DFT results

Pt$_{5}$Cu (space group P$\bar{6}$2m, no. 189) was studied in PET-OMat-S (machine-learned potential), where its formation energy equals 0.0 eV per atom.